{"compound": "HfNbF6", "space_group": "Fm-3m", "method": "r2SCAN", "net magnetization [μ_B/atom]": 0.00}
{"compound": "BeAlB", "space_group": "F-43m", "method": "PBE", "net magnetization [μ_B/atom]": 0.00}
{"compound": "CaMn₂As₂", "space_group": "I4/mmm", "method": "r2SCAN", "net magnetization [μ_B/atom]": 0.00}
{"compound": "KSb₄F₁₃", "space_group": "I4/m", "method": "r²SCAN+rVV10", "net magnetization [μ_B/atom]": 0.00}
{"compound": "Ba₂MnTcO₆", "space_group": "Pmn2₁", "method": "r²SCAN+U", "net magnetization [μ_B/atom]": 0.00}
{"compound": "La8Mg3Al2Si7", "space_group": "Pm", "method": "r²SCAN+rVV10", "net magnetization [μ_B/atom]": 0.00}
{"compound": "NiB", "space_group": "P63/mmc", "method": "PBE", "net magnetization [μ_B/atom]": 0.00}
{"compound": "Si₂O₃ClF", "space_group": "P3", "method": "r²SCAN+rVV10", "net magnetization [μ_B/atom]": 0.00}
{"compound": "Eu2O3", "space_group": "C2/m", "method": "r2SCAN", "net magnetization [μ_B/atom]": 2.40}
{"compound": "Cs2GdGaSe4", "space_group": "Fddd", "method": "r²SCAN+rVV10", "net magnetization [μ_B/atom]": 0.88}
{"compound": "Mo₇Mn", "space_group": "Im-3m", "method": "r2SCAN", "net magnetization [μ_B/atom]": 0.29}
{"compound": "GdIrPt", "space_group": "Imma", "method": "r2SCAN", "net magnetization [μ_B/atom]": 2.38}
{"compound": "Li₈Zn₅Pb₃", "space_group": "P-43m", "method": "r2SCAN", "net magnetization [μ_B/atom]": 0.00}
{"compound": "InAlSnCl6", "space_group": "Pna21", "method": "r2SCAN", "net magnetization [μ_B/atom]": 0.00}
{"compound": "CaMnGa₂Si", "space_group": "P4/nmm", "method": "r2SCAN", "net magnetization [μ_B/atom]": 0.00}
{"compound": "K₁₀Pd₂S₇", "space_group": "P-1", "method": "r²SCAN+rVV10", "net magnetization [μ_B/atom]": 0.00}
{"compound": "BeFe2O4", "space_group": "Pnma", "method": "r²SCAN+U", "net magnetization [μ_B/atom]": 0.00}
{"compound": "RbOH", "space_group": "P2₁/m", "method": "r²SCAN+rVV10", "net magnetization [μ_B/atom]": 0.00}
{"compound": "Ba₂NiUO₆", "space_group": "Fm-3m", "method": "r2SCAN", "remark": "the magnetic order is undecided", "net magnetization [μ_B/atom]": 0.00}
{"compound": "CuZnTi₂O₆", "space_group": "Pc", "method": "r²SCAN+U", "remark": "the magnetic order is undecided", "net magnetization [μ_B/atom]": 0.10}
{"compound": "RhSCl", "space_group": "P63mc", "method": "r²SCAN+D4", "net magnetization [μ_B/atom]": 0.00}
{"compound": "γ2-Mn5Al8", "space_group": "R3m", "method": "r2SCAN", "net magnetization [μ_B/atom]": 0.00}
{"compound": "Rb3KO2", "space_group": "P21/m", "method": "r2SCAN", "net magnetization [μ_B/atom]": 0.00}
{"compound": "monoclinic MnSb2S4", "space_group": "C2/m", "method": "r²SCAN+rVV10", "net magnetization [μ_B/atom]": 0.00}